Computed values

compound & space group & case & functional & remark & energy of formation [eV] \\
\hline
Zr2TiPtSi4 & Pm & neutral Si vacancy (next to 2 Pt, 2 Si, 2 Ti and 3 Zr), 32-atom cell, from the pure elements & DFT (PBE) & - & 0.7 \\
Hf3S2Se3Te & P3m1 & neutral Li interstitial, 36-atom cell, from the pure elements & LAK & doubtful: it includes the strain energy of another functional's geometry & -1.2 \\
Bi₃Sb₅ & R3m & neutral Sb-on-Bi antisite, 32-atom cell, Bi-rich growth conditions & PET-OMAD-S+D3(BJ) (machine-learned potential) & - & 0.0 \\
Ge3N4 & P31c & neutral O interstitial, 28-atom cell, N-rich & SevenNet-l3i5+D3(BJ) (machine-learned potential) & - & 1.0 \\
zinc-blende BP & F-43m & neutral B-on-P antisite, 54-atom cell, B-rich & PET-OMat-S (machine-learned potential) & - & 2.0 \\
HfN & I4/mmm & neutral vacant Hf site, (001) biaxial strain ε = +0.75%, 32-atom cell, N-rich limit & MACE-MPA-0 (machine-learned potential) & - & -1.6 \\
Ti₂W₃CN₄ & P3m1 & neutral vacant Ti site (site 1 of 2), pure-element reservoirs, 40-atom supercell & DFT (PBEsol) & - & 3.0 \\
rutile SnO₂ & - & neutral H at an interstitial site, 24-atom cell, Sn-rich growth conditions & r2SCAN meta-GGA & doubtful: it includes the strain energy of another functional's geometry & 1.2 \\
inverse Heusler Mn₂RuSi & - & neutral vacant Si site, pure-element reservoirs, 32-atom supercell & PET-OMat-S (machine-learned potential) & - & 3.7 \\
TaC & P3m1 & neutral C vacancy (site 1 of 5), 30-atom cell, C-rich & DFT (PBE) & - & 1.5 \\
Ga₄P₃N & P4̄3m & neutral Cu at an interstitial site, pure-element reservoirs, 32-atom supercell & PET-OMAD-S (machine-learned potential) & - & 0.9 \\
Ni₄InSb & P6̄m2 & neutral vacant Ni site (next to 2 In, 6 Ni and 3 Sb), pure-element reservoirs, 36-atom supercell & DFT (PBE) & - & -0.3 \\